Relaxed structures from a DFT study of O on C's site at the C core of the Frank partial of vacancy type in SiC (P63mc)

They can include metastable forms and reference structures, such as a clean host or a free molecule. Learned potentials proposed many of the starting structures, and made any amorphous part.

The defect in the dipole's cell (C359OSi360), relaxed in r2SCAN:
720
Lattice="15.9459 -19.0004 0.0069 16.0182 19.0004 0.1043 0 0 12.3107" pbc="T T T"
C 14.197 -6.482 0.041
C 21.254 -9 0.05
Si 24.799 -8.038 0.067
C 19.484 -6.549 0.06
Si 15.987 -5.929 0.056
Si 21.241 -5.862 0.065
C 16.033 -4.059 0.082
C 21.256 -4.002 0.077
C 10.708 -3.692 0.055
Si 17.803 -3.436 0.083
Si 12.555 -3.339 0.087
C 17.871 -1.565 0.104
Si 16.14 -0.937 0.121
Si 21.357 -0.9 0.096
C 16.106 0.928 0.132
C 21.242 0.918 0.13
Si 19.532 1.544 0.122
C 8.974 2.861 0.123
C 14.281 3.404 0.129
C 19.488 3.419 0.108
Si 10.718 3.739 0.138
Si 21.259 3.968 0.1
Si 16.033 4.055 0.117
C 10.687 5.589 0.099
Si 7.111 5.746 0.069
C 21.277 5.843 0.089
C 16.005 5.927 0.101
Si 12.457 6.374 0.105
Si 17.774 6.567 0.094
C 7.127 7.647 0.062
C 12.467 8.247 0.088
Si 10.66 8.682 0.082
Si 15.992 9.076 0.083
C 10.663 10.559 0.068
C 12.687 -1.509 0.154
Si 10.982 -0.879 0.211
C 11.021 0.912 0.227
Si 14.385 1.549 0.169
Si 9.201 1.028 0.392
Si 6.32 0.237 1.259
C 7.995 -3.318 1.417
Si 4.446 -2.311 1.436
C 4.48 -0.356 1.367
C 16.78 -16.751 1.493
C 18.615 -14.197 1.531
C 13.237 -14.032 1.521
Si 15.028 -13.485 1.528
C 15.044 -11.565 1.549
C 9.732 -11.094 1.528
Si 13.286 -10.819 1.543
C 7.946 -8.384 1.508
Si 11.514 -8.145 1.541
C 6.164 -5.675 1.485
Si 7.968 -5.232 1.472
C 2.626 -2.903 1.463
Si 0.777 0.325 1.459
C 6.339 2.285 1.491
Si 2.648 2.884 1.49
Si 20.397 -13.513 1.556
C 20.401 -11.589 1.576
Si 18.605 -10.993 1.564
C 18.599 -9.096 1.578
C 13.267 -8.923 1.555
C 23.926 -8.753 1.603
Si 16.831 -8.455 1.574
Si 22.12 -8.304 1.594
C 16.846 -6.567 1.593
C 22.12 -6.441 1.603
C 11.52 -6.256 1.554
Si 18.615 -5.935 1.6
Si 13.343 -5.833 1.583
Si 23.868 -5.705 1.605
C 18.649 -4.065 1.618
C 13.4 -3.98 1.619
C 23.846 -3.891 1.608
Si 15.19 -3.42 1.625
Si 20.404 -3.4 1.618
Si 9.814 -3.016 1.602
Si 25.49 -2.955 1.607
C 29.113 -2.935 1.599
C 20.489 -1.546 1.633
Si 24.222 -1.068 1.601
Si 18.738 -0.934 1.643
C 30.899 -0.306 1.584
C 25.291 0.467 1.571
Si 27.187 0.528 1.589
C 27.374 2.525 1.607
Si 29.183 3.027 1.608
Si 8.024 3.312 1.639
C 22.097 3.351 1.639
Si 23.885 3.784 1.612
Si 18.646 4.05 1.646
C 8.025 5.213 1.617
C 23.935 5.645 1.617
C 13.367 5.837 1.645
C 18.638 5.929 1.634
Si 25.755 5.999 1.623
Si 9.776 6.094 1.637
Si 15.128 6.536 1.639
Si 20.422 6.496 1.627
C 9.798 7.973 1.621
Si 7.982 8.374 1.605
C 15.121 8.42 1.625
C 20.417 8.387 1.618
Si 23.994 8.717 1.62
Si 13.33 8.943 1.625
Si 18.657 9.071 1.619
C 13.318 10.839 1.611
C 18.641 10.973 1.608
Si 11.509 11.304 1.607
Si 22.202 11.409 1.607
Si 16.857 11.63 1.608
C 11.495 13.216 1.6
C 16.841 13.553 1.596
Si 13.215 14.093 1.599
Si 18.635 14.169 1.588
Si 14.969 16.756 1.584
C 15.275 -1.554 1.658
Si 13.555 -0.92 1.693
C 13.552 0.922 1.71
C 18.671 0.927 1.659
Si 22.195 1.482 1.677
Si 16.953 1.56 1.669
C 11.67 3.314 1.679
C 16.887 3.438 1.656
Si 13.408 3.991 1.669
C 9.946 -1.177 1.769
Si 11.823 1.506 1.765
C 8.762 -0.069 2.03
C 7.282 -0.558 2.612
Si 7.174 -2.514 2.91
Si 3.55 0.308 2.943
C 14.044 -16.69 3.039
Si 15.865 -16.096 3.038
Si 8.848 -7.853 3.048
C 8.833 -5.946 3.026
Si 5.31 -4.953 3.017
C 5.344 -3.002 2.981
C 1.718 -0.324 2.983
C 3.581 2.24 3.016
Si 5.389 2.914 3.04
C 15.914 -14.169 3.063
Si 17.706 -13.552 3.073
Si 12.381 -13.295 3.063
C 17.718 -11.634 3.097
C 12.387 -11.376 3.079
Si 15.941 -10.966 3.092
Si 21.263 -10.882 3.123
Si 10.637 -10.57 3.07
C 15.937 -9.071 3.107
C 21.253 -8.999 3.128
C 10.602 -8.671 3.075
Si 14.18 -8.364 3.1
Si 19.475 -8.433 3.123
Si 24.799 -8.038 3.144
C 14.198 -6.485 3.119
C 19.483 -6.548 3.138
C 24.802 -6.172 3.144
Si 15.987 -5.93 3.133
Si 21.241 -5.862 3.143
Si 10.662 -5.574 3.093
Si 26.52 -5.254 3.146
C 10.709 -3.703 3.134
Si 22.996 -3.306 3.147
C 26.494 -3.33 3.145
Si 28.159 -2.323 3.138
C 23.154 -1.421 3.146
C 28.081 -0.271 3.129
Si 29.957 0.354 3.128
Si 24.454 1.262 3.1
C 24.71 3.102 3.146
Si 26.541 3.32 3.149
C 5.38 4.871 3.085
Si 7.112 5.749 3.145
C 7.127 7.65 3.143
C 10.663 10.559 3.146
C 21.304 10.845 3.148
C 15.974 10.98 3.149
Si 14.174 11.554 3.148
Si 19.538 11.581 3.145
C 14.148 13.493 3.139
C 19.528 13.506 3.129
Si 15.926 14.187 3.134
C 15.905 16.116 3.122
Si 17.722 16.75 3.107
C 16.034 -4.06 3.159
C 21.255 -4.002 3.154
Si 17.803 -3.436 3.16
Si 12.554 -3.34 3.162
C 17.873 -1.566 3.181
C 12.691 -1.512 3.233
Si 16.142 -0.936 3.195
Si 21.356 -0.9 3.173
C 16.111 0.928 3.211
C 21.24 0.919 3.206
Si 14.389 1.549 3.237
Si 19.529 1.543 3.198
C 8.983 2.86 3.194
C 14.286 3.407 3.209
C 19.486 3.419 3.185
Si 10.728 3.746 3.213
Si 21.258 3.968 3.177
Si 16.034 4.056 3.195
C 26.607 5.255 3.161
C 10.687 5.598 3.182
C 21.277 5.843 3.167
C 16.007 5.928 3.179
Si 23.078 6.319 3.158
Si 12.459 6.377 3.182
Si 17.775 6.567 3.172
C 23.077 8.203 3.158
C 12.468 8.25 3.167
C 17.767 8.462 3.161
Si 10.661 8.683 3.16
Si 21.323 8.948 3.157
Si 15.993 9.077 3.161
Si 10.984 -0.876 3.28
C 11.038 0.914 3.333
Si 9.219 1.023 3.458
Si 6.343 0.241 4.313
C 4.493 -0.354 4.441
Si 7.969 -5.226 4.547
C 7.999 -3.311 4.493
C 2.63 -2.901 4.54
Si 4.452 -2.306 4.51
Si 0.782 0.325 4.535
C 16.782 -16.751 4.57
C 18.616 -14.198 4.608
C 13.236 -14.031 4.599
Si 15.028 -13.485 4.605
Si 20.398 -13.514 4.63
C 15.044 -11.565 4.626
C 9.732 -11.093 4.606
Si 18.606 -10.993 4.642
Si 13.286 -10.819 4.621
C 13.267 -8.923 4.634
C 7.946 -8.383 4.587
Si 11.515 -8.147 4.619
C 11.521 -6.259 4.632
C 6.166 -5.672 4.562
C 25.291 0.467 4.649
C 6.344 2.288 4.565
Si 2.652 2.882 4.563
C 20.402 -11.589 4.654
C 18.599 -9.096 4.656
C 23.926 -8.753 4.682
Si 16.831 -8.455 4.652
Si 22.12 -8.304 4.672
C 16.846 -6.567 4.67
C 22.12 -6.441 4.681
Si 18.615 -5.935 4.678
Si 13.344 -5.834 4.66
Si 23.868 -5.704 4.683
C 18.649 -4.065 4.696
C 13.402 -3.983 4.695
C 23.846 -3.891 4.685
Si 15.193 -3.42 4.702
Si 20.404 -3.4 4.696
Si 9.818 -3.016 4.675
Si 25.49 -2.954 4.684
C 29.114 -2.934 4.677
C 15.283 -1.556 4.735
C 20.489 -1.546 4.712
Si 24.222 -1.068 4.679
Si 18.738 -0.934 4.72
C 30.902 -0.305 4.662
Si 27.187 0.528 4.667
C 18.674 0.927 4.737
Si 16.956 1.56 4.745
C 27.374 2.526 4.684
Si 29.183 3.027 4.686
Si 8.028 3.309 4.703
C 16.888 3.437 4.735
C 22.096 3.351 4.716
Si 23.884 3.784 4.69
Si 13.412 3.992 4.746
Si 18.647 4.05 4.724
C 8.027 5.211 4.695
C 23.935 5.646 4.694
C 13.369 5.838 4.723
C 18.639 5.929 4.712
Si 25.755 5.999 4.701
Si 9.776 6.095 4.715
Si 15.129 6.537 4.716
Si 20.422 6.497 4.706
C 9.798 7.973 4.703
Si 7.982 8.374 4.684
C 15.122 8.421 4.703
C 20.418 8.388 4.697
Si 23.994 8.718 4.698
Si 13.33 8.944 4.703
Si 18.658 9.072 4.697
C 13.318 10.84 4.689
C 18.642 10.975 4.687
Si 11.509 11.304 4.685
Si 22.203 11.411 4.684
Si 16.858 11.631 4.686
C 11.495 13.216 4.678
C 16.843 13.554 4.674
Si 13.216 14.093 4.677
Si 18.637 14.171 4.666
Si 14.97 16.757 4.662
Si 13.567 -0.92 4.76
C 13.568 0.922 4.79
Si 11.843 1.508 4.836
Si 22.194 1.481 4.753
C 11.675 3.316 4.764
C 9.953 -1.178 4.853
C 8.773 -0.066 5.11
C 7.287 -0.545 5.695
Si 7.179 -2.504 5.984
Si 3.561 0.309 6.014
C 14.045 -16.689 6.116
Si 15.865 -16.096 6.115
C 15.914 -14.169 6.14
Si 17.706 -13.552 6.149
Si 12.381 -13.295 6.141
Si 10.637 -10.57 6.148
Si 8.848 -7.849 6.126
C 8.835 -5.938 6.104
Si 5.313 -4.948 6.093
C 5.35 -2.997 6.058
C 1.725 -0.323 6.061
C 3.583 2.24 6.092
Si 5.388 2.918 6.106
C 17.718 -11.635 6.175
C 12.387 -11.376 6.157
Si 15.941 -10.966 6.169
Si 21.264 -10.885 6.201
C 15.937 -9.07 6.185
C 21.254 -9.001 6.206
C 10.602 -8.669 6.154
Si 14.179 -8.363 6.179
Si 19.475 -8.433 6.2
Si 24.799 -8.037 6.222
C 14.197 -6.482 6.199
C 19.484 -6.549 6.215
C 24.802 -6.172 6.222
Si 15.988 -5.93 6.212
Si 21.241 -5.862 6.22
Si 10.665 -5.574 6.17
Si 26.52 -5.253 6.223
C 16.034 -4.059 6.238
C 21.255 -4.002 6.232
C 10.716 -3.701 6.211
Si 17.804 -3.437 6.239
Si 12.562 -3.343 6.236
Si 22.996 -3.307 6.225
C 26.494 -3.33 6.222
Si 28.159 -2.323 6.215
C 23.154 -1.421 6.224
C 28.081 -0.27 6.207
Si 29.957 0.354 6.204
Si 24.455 1.262 6.178
C 24.71 3.102 6.223
Si 26.541 3.32 6.227
C 5.379 4.871 6.162
C 26.607 5.255 6.239
Si 7.112 5.742 6.221
C 21.277 5.843 6.245
Si 23.079 6.319 6.235
C 7.128 7.644 6.222
C 12.467 8.248 6.245
C 23.077 8.204 6.236
C 17.767 8.462 6.239
Si 10.66 8.682 6.239
Si 21.323 8.949 6.235
Si 15.993 9.077 6.239
C 10.663 10.559 6.225
C 21.306 10.849 6.226
C 15.974 10.98 6.228
Si 14.174 11.554 6.226
Si 19.54 11.583 6.222
C 14.149 13.493 6.217
C 19.532 13.509 6.207
Si 15.928 14.188 6.212
C 15.908 16.117 6.2
Si 17.726 16.751 6.183
C 17.874 -1.566 6.26
C 12.71 -1.515 6.305
Si 11.012 -0.886 6.336
Si 16.144 -0.938 6.274
Si 21.356 -0.9 6.251
C 16.119 0.927 6.293
C 21.241 0.918 6.285
Si 19.531 1.543 6.276
Si 14.404 1.55 6.307
C 8.988 2.86 6.272
C 14.286 3.406 6.291
C 19.487 3.419 6.263
Si 10.727 3.744 6.287
Si 21.259 3.968 6.255
Si 16.037 4.057 6.274
C 10.688 5.593 6.265
C 16.007 5.928 6.258
Si 12.459 6.375 6.258
Si 17.776 6.568 6.25
C 11.063 0.904 6.419
Si 9.256 1.038 6.512
Si 6.342 0.271 7.379
C 4.507 -0.35 7.523
C 16.783 -16.751 7.647
C 6.173 -5.662 7.639
Si 7.975 -5.218 7.627
C 8.012 -3.283 7.577
C 2.636 -2.897 7.619
Si 4.459 -2.303 7.586
Si 0.782 0.326 7.609
C 6.34 2.292 7.639
Si 2.651 2.883 7.638
C 18.616 -14.198 7.685
C 13.237 -14.031 7.676
Si 15.028 -13.485 7.682
Si 20.397 -13.515 7.707
C 15.044 -11.565 7.704
C 20.401 -11.591 7.732
C 9.732 -11.093 7.684
Si 18.605 -10.994 7.72
Si 13.286 -10.819 7.699
C 18.6 -9.097 7.734
C 13.267 -8.923 7.712
Si 16.832 -8.455 7.729
C 7.947 -8.381 7.664
Si 22.12 -8.305 7.749
Si 11.516 -8.146 7.697
C 16.847 -6.567 7.748
C 11.522 -6.256 7.711
Si 13.344 -5.83 7.741
Si 9.839 -3.017 7.75
C 30.902 -0.305 7.738
C 25.292 0.467 7.726
Si 27.187 0.528 7.744
Si 18.64 14.174 7.743
Si 14.97 16.757 7.739
C 23.926 -8.754 7.759
C 22.12 -6.441 7.758
Si 18.616 -5.936 7.756
Si 23.868 -5.704 7.76
C 18.65 -4.066 7.774
C 13.401 -3.973 7.779
C 23.846 -3.891 7.763
Si 15.195 -3.422 7.782
Si 20.405 -3.4 7.774
Si 25.49 -2.954 7.762
C 29.114 -2.934 7.754
C 15.282 -1.557 7.819
C 20.49 -1.546 7.79
Si 24.222 -1.068 7.757
Si 13.567 -0.929 7.84
Si 18.74 -0.934 7.799
C 18.677 0.926 7.817
Si 22.196 1.481 7.831
Si 16.961 1.561 7.826
C 27.375 2.526 7.762
Si 29.183 3.027 7.763
Si 8.023 3.296 7.779
C 16.891 3.437 7.813
C 22.097 3.351 7.794
Si 23.885 3.784 7.768
Si 13.419 3.99 7.83
Si 18.65 4.05 7.802
C 8.027 5.197 7.778
C 23.936 5.646 7.772
C 13.363 5.832 7.802
C 18.639 5.93 7.79
Si 25.755 5.999 7.779
Si 9.77 6.091 7.792
Si 15.128 6.535 7.794
Si 20.422 6.497 7.783
C 9.797 7.969 7.781
Si 7.981 8.374 7.761
C 15.12 8.419 7.781
C 20.418 8.388 7.775
Si 23.995 8.718 7.775
Si 13.328 8.941 7.781
Si 18.658 9.073 7.775
C 13.317 10.838 7.767
C 18.643 10.976 7.764
Si 11.509 11.304 7.762
Si 22.206 11.414 7.762
Si 16.859 11.632 7.764
C 11.496 13.216 7.756
C 16.845 13.556 7.752
Si 13.216 14.093 7.754
C 10.009 -1.168 7.925
C 13.583 0.915 7.873
Si 11.899 1.513 7.862
C 11.667 3.288 7.859
C 8.889 -0.079 8.132
C 7.342 -0.486 8.768
C 5.362 -2.981 9.139
Si 7.197 -2.509 9.09
C 1.721 -0.323 9.135
Si 3.549 0.314 9.088
C 14.045 -16.689 9.193
Si 15.865 -16.096 9.192
C 15.914 -14.169 9.217
Si 17.706 -13.552 9.227
Si 12.381 -13.295 9.218
C 12.387 -11.376 9.234
Si 15.941 -10.966 9.247
Si 10.637 -10.57 9.225
C 10.602 -8.669 9.231
Si 8.849 -7.85 9.203
C 8.838 -5.939 9.182
Si 10.666 -5.573 9.249
Si 5.319 -4.946 9.173
C 3.58 2.241 9.17
Si 5.381 2.918 9.187
C 5.379 4.868 9.241
C 17.718 -11.635 9.252
Si 21.262 -10.884 9.278
C 15.937 -9.07 9.263
C 21.254 -9.001 9.283
Si 14.18 -8.364 9.256
Si 19.475 -8.433 9.278
Si 24.799 -8.038 9.299
C 14.198 -6.482 9.276
C 19.484 -6.549 9.293
C 24.802 -6.172 9.299
Si 15.989 -5.93 9.29
Si 21.241 -5.862 9.298
Si 26.52 -5.253 9.301
C 16.035 -4.06 9.316
C 21.256 -4.002 9.31
C 10.715 -3.695 9.289
Si 17.805 -3.437 9.317
Si 12.555 -3.329 9.318
Si 22.996 -3.307 9.302
C 26.494 -3.33 9.3
Si 28.159 -2.323 9.293
C 17.875 -1.567 9.338
C 23.154 -1.421 9.302
Si 21.357 -0.9 9.329
C 28.081 -0.27 9.284
Si 29.957 0.354 9.281
Si 24.456 1.262 9.255
C 24.711 3.102 9.301
Si 26.541 3.32 9.304
C 19.488 3.419 9.341
Si 21.26 3.968 9.333
C 26.607 5.255 9.316
C 10.669 5.571 9.337
Si 7.109 5.745 9.298
C 21.277 5.843 9.323
C 16.006 5.927 9.335
Si 23.079 6.319 9.313
Si 12.452 6.367 9.337
Si 17.776 6.568 9.328
C 7.126 7.645 9.297
C 12.463 8.242 9.322
C 23.077 8.204 9.313
C 17.766 8.462 9.315
Si 10.659 8.682 9.315
Si 21.324 8.95 9.311
Si 15.992 9.076 9.317
C 10.663 10.558 9.302
C 21.306 10.85 9.302
C 15.974 10.979 9.304
Si 14.174 11.554 9.303
Si 19.541 11.585 9.3
C 14.149 13.493 9.294
C 19.536 13.513 9.285
Si 15.928 14.188 9.289
C 15.908 16.117 9.277
Si 17.725 16.751 9.26
C 12.675 -1.483 9.392
Si 10.972 -0.867 9.434
Si 16.146 -0.938 9.355
O 11.217 0.882 9.447
C 16.119 0.927 9.372
C 21.242 0.918 9.363
Si 19.532 1.543 9.355
Si 14.408 1.551 9.398
C 8.957 2.76 9.367
C 14.292 3.404 9.367
Si 10.704 3.716 9.369
Si 16.042 4.057 9.352
Si 8.71 0.905 9.631
C 4.469 -0.349 10.605
Si 6.262 0.275 10.563
C 16.782 -16.751 10.725
C 7.947 -8.382 10.741
C 6.171 -5.667 10.718
Si 7.975 -5.229 10.706
C 8.011 -3.304 10.659
C 2.63 -2.899 10.695
Si 4.45 -2.31 10.67
Si 0.779 0.326 10.688
C 6.328 2.288 10.735
Si 2.649 2.884 10.72
C 18.615 -14.198 10.763
C 13.237 -14.032 10.754
Si 15.028 -13.485 10.76
Si 20.396 -13.514 10.787
C 15.044 -11.565 10.782
C 20.401 -11.591 10.809
C 9.733 -11.093 10.761
Si 18.605 -10.994 10.797
Si 13.286 -10.819 10.776
C 18.6 -9.097 10.811
C 13.267 -8.923 10.789
C 23.926 -8.754 10.836
Si 16.831 -8.455 10.807
Si 22.12 -8.305 10.827
Si 11.515 -8.145 10.775
C 16.847 -6.567 10.826
C 22.12 -6.441 10.836
C 11.522 -6.255 10.789
Si 18.616 -5.935 10.834
Si 13.344 -5.829 10.815
Si 23.868 -5.704 10.838
C 23.846 -3.891 10.841
Si 9.831 -3.009 10.827
Si 25.49 -2.954 10.84
C 29.114 -2.934 10.832
Si 24.222 -1.068 10.834
C 30.901 -0.305 10.815
C 25.292 0.467 10.804
Si 27.187 0.528 10.822
C 27.375 2.526 10.839
Si 29.184 3.027 10.841
Si 23.885 3.784 10.845
C 8.024 5.205 10.847
C 23.936 5.646 10.849
Si 7.981 8.374 10.837
C 13.317 10.838 10.843
C 18.642 10.975 10.84
Si 11.509 11.304 10.84
Si 22.205 11.412 10.84
Si 16.858 11.631 10.84
C 11.496 13.216 10.833
C 16.843 13.555 10.828
Si 13.215 14.093 10.831
Si 18.637 14.171 10.821
Si 14.969 16.757 10.816
C 18.65 -4.066 10.852
C 13.399 -3.972 10.85
Si 15.193 -3.421 10.858
Si 20.405 -3.4 10.852
C 15.278 -1.555 10.891
C 20.49 -1.546 10.868
Si 13.561 -0.929 10.93
Si 18.74 -0.934 10.877
C 13.549 0.915 10.935
C 18.676 0.927 10.895
Si 22.196 1.481 10.91
Si 16.959 1.561 10.906
Si 8.025 3.314 10.883
C 11.654 3.276 10.894
C 16.891 3.438 10.891
C 22.097 3.351 10.872
Si 13.411 3.983 10.896
Si 18.649 4.05 10.88
C 13.359 5.827 10.877
C 18.639 5.929 10.867
Si 25.755 5.999 10.856
Si 9.772 6.093 10.871
Si 15.126 6.533 10.871
Si 20.422 6.497 10.861
C 9.797 7.97 10.854
C 15.119 8.417 10.858
C 20.418 8.388 10.851
Si 23.995 8.718 10.852
Si 13.328 8.941 10.858
Si 18.658 9.072 10.852
C 9.957 -1.13 10.976
Si 11.852 1.503 11.027
C 8.716 -0.087 11.289
C 7.264 -0.583 11.851
C 5.34 -3.006 12.216
Si 7.166 -2.529 12.156
C 1.713 -0.324 12.216
Si 3.535 0.314 12.187
C 14.045 -16.69 12.271
Si 15.865 -16.096 12.271
C 15.914 -14.169 12.295
Si 17.706 -13.552 12.306
Si 12.381 -13.295 12.296
C 17.718 -11.635 12.33
C 12.387 -11.376 12.312
Si 15.941 -10.966 12.325
Si 10.637 -10.57 12.303
C 15.936 -9.07 12.34
C 10.602 -8.671 12.308
Si 14.179 -8.363 12.333
Si 8.849 -7.853 12.281
C 8.835 -5.944 12.26
Si 10.662 -5.57 12.326
Si 5.308 -4.956 12.252
Si 24.456 1.262 12.333
C 3.576 2.242 12.252
Si 5.378 2.921 12.288
C 5.378 4.871 12.319
Si 17.721 16.749 12.34
Si 21.263 -10.884 12.355
Si 19.475 -8.433 12.356
C 24.802 -6.172 12.377
Si 26.52 -5.253 12.379
Si 22.996 -3.307 12.38
C 26.494 -3.33 12.378
Si 28.159 -2.323 12.371
C 23.154 -1.421 12.379
C 28.081 -0.27 12.362
Si 29.957 0.354 12.36
C 24.711 3.102 12.379
Si 26.542 3.32 12.382
C 26.607 5.255 12.394
Si 23.079 6.319 12.39
C 23.077 8.204 12.39
C 17.766 8.461 12.392
Si 21.323 8.948 12.389
C 21.305 10.847 12.379
C 15.973 10.979 12.381
Si 14.173 11.553 12.38
Si 19.538 11.581 12.378
C 14.148 13.492 12.371
C 19.528 13.505 12.362
Si 15.926 14.187 12.366
C 15.905 16.116 12.355
